DFT results

According to r2SCAN, HfTa₂N (space group P4/nmm) has a formation energy of -0.91 eV/atom.
According to r2SCAN, PrRu₂Ge₂ (space group I4/mmm) has a formation energy of -0.71 eV/atom.
At the r2SCAN level, Zr₂CdIn₃ (space group Cmmm) shows a formation energy of -0.39 eV/atom.
At the r2SCAN level, CuCdGaS3 (space group C2221) shows a formation energy of -0.72 eV/atom.
At the r2SCAN level, Nb₃AlC₂ (space group P6₃/mmc) shows a formation energy of -0.64 eV/atom.
At the r2SCAN level, ordered Ta₀.₅Nb₀.₅C (space group R3̄m) shows a formation energy of -0.67 eV/atom.
According to r2SCAN, Zn₃TeS₂ (space group Cc) has a formation energy of -0.81 eV/atom.
According to r2SCAN+rVV10, MnN (space group F4̄3m) has a formation energy of -0.49 eV/atom.